crystal & space group & system & functional & remark & result \\
\hline
hexagonal BaPd6Sb4 & P-6m2 & neutral antimony-on-palladium antisite defect (Sb_Pd) (11-fold site), supercell of 33 atoms & DFT (r2SCAN) & doubtful: the result may have an error that comes from the set-up or the analysis & average outward relaxation of the first-neighbor shell around the defect 0.099 Å \\
cubic Y3Fe4Si4 & I-43m & neutral yttrium-on-iron antisite defect (Y_Fe), supercell of 33 atoms & DFT (r2SCAN) & - & average outward relaxation of the first-neighbor shell around the defect 0.225 Å; maximum change in position of a host atom 0.597 Å \\
Mo2CoNi & I4/mmm & neutral Mo-on-Co antisite, 32-atom cell & DFT (r2SCAN) & - & average outward relaxation of the first-neighbor shell around the defect 0.049 Å; maximum change in position of a host atom 0.061 Å \\
FrTl3I4 & Cmmm & neutral Tl vacancy (site 2 of 2), 32-atom cell & DFT (r2SCAN) & - & average outward relaxation of the first-neighbor shell around the defect 0.301 Å; maximum change in position of a host atom 0.376 Å \\
trigonal ordered Cd0.25Zn0.75S0.75Se0.25 & P3m1 & neutral zinc vacancy defect (v_Zn) (next to 1 S and 3 Se), supercell of 32 atoms & DFT (r2SCAN) & - & average outward relaxation of the first-neighbor shell around the defect -0.064 Å; maximum change in position of a host atom 0.089 Å \\
monoclinic In3NPSb & Cm & neutral antimony vacancy defect (v_Sb) (site 1 of 2), supercell of 36 atoms & DFT (r2SCAN) & - & average outward relaxation of the first-neighbor shell around the defect -0.332 Å; maximum change in position of a host atom 0.995 Å \\
trigonal Hf2TiSe3Te3 & P3m1 & neutral selenium vacancy defect (v_Se) (site 3 of 3), supercell of 36 atoms & r2SCAN+D3(BJ) & - & average outward relaxation of the first-neighbor shell around the defect -0.004 Å; maximum change in position of a host atom 0.033 Å \\
tetragonal TiCo2Ni & P4/mmm & neutral cobalt-on-nickel antisite defect (Co_Ni), supercell of 32 atoms & DFT (r2SCAN) & doubtful & average outward relaxation of the first-neighbor shell around the defect -0.003 Å; maximum change in position of a host atom 0.033 Å \\
tetragonal Sc2AgGa & P4/mmm & neutral silver-on-scandium antisite defect (Ag_Sc), supercell of 32 atoms & DFT (r2SCAN) & - & average outward relaxation of the first-neighbor shell around the defect -0.030 Å; maximum change in position of a host atom 0.153 Å \\
tetragonal La4PdNi & P4/mcc & neutral lanthanum vacancy defect (v_La), supercell of 24 atoms & DFT-PBEsol & - & average outward relaxation of the first-neighbor shell around the defect 0.194 Å; maximum change in position of a host atom 1.238 Å \\
trigonal ordered Ta1.75Nb0.25C & P3m1 & neutral tantalum vacancy defect (v_Ta) (site 7 of 7), supercell of 48 atoms & DFT (r2SCAN) & - & average outward relaxation of the first-neighbor shell around the defect 0.062 Å; maximum change in position of a host atom 0.081 Å \\
tetragonal MgPt6Bi & P4/mmm & neutral bismuth-on-platinum antisite defect (Bi_Pt) (next to 4 Bi and 8 Pt), supercell of 32 atoms & DFT (r2SCAN) & - & average outward relaxation of the first-neighbor shell around the defect 0.063 Å; maximum change in position of a host atom 0.168 Å \\